First-principles data

formula; case; functional; Re 6s contribution to the hole orbital after ionisation without geometry relaxation [%]; Re 5d contribution to the hole orbital after ionisation without geometry relaxation [%]; r_rms of the orbital vacated on vertical ionisation [Å]
gaseous ReMe; name: methylrhenium; ωB97M-V//ωB97X-D3(BJ); 71; 27; 1.8